First-principles data

crystal & symmetry & system & functional & remark & shortest bond length from Ge to its first coordination sphere [angstrom] & maximum first-shell bond length around germanium [angstrom] \\
\hline
GeO$_{2}$ & Cc, No. 9 & - & PBE & - & 1.756 & 1.774 \\
GeSi2O6 & C2 & +2.4% uniaxial strain along [001], other dimensions held & PBEsol & doubtful & 1.741 & 1.745 \\
PtPd$_{3}$SiGe$_{3}$ & Pm, No. 6 & - & PBE & - & 2.524 & 2.982 \\
RuCo$_{3}$Ge$_{2}$Si$_{2}$ & Cm, No. 8 & - & PBEsol & - & 2.323 & 2.929 \\
ordered Sn$_{0.25}$Ge$_{0.375}$Si$_{0.375}$ & Cm, No. 8 & - & PBE & - & 2.391 & 2.666 \\
Sn2Ge2SeTe3 & Cm & - & r2SCAN & - & 2.818 & 3.396 \\
CaLaPd$_{4}$Ge$_{4}$ & C2/m, No. 12 & - & PBEsol & - & 2.452 & 2.542 \\
Mg$_{10}$GeBi & C2, No. 5 & - & PBE & - & 3.056 & 3.237 \\
W$_{3}$Ge$_{2}$Si$_{4}$ & Cm, No. 8 & - & r2SCAN & - & 2.596 & 2.685 \\